Calculated properties

Task: estimate the r²SCAN result for CsGa₃ in I-4m2, no. 119.
Answer: energy of formation -0.23 eV/atom

Task: estimate the r2SCAN+D4 result for Lu₃TeS₂Br₃ in P2₁/m, no. 11.
Answer: net moment 0.00 μB/atom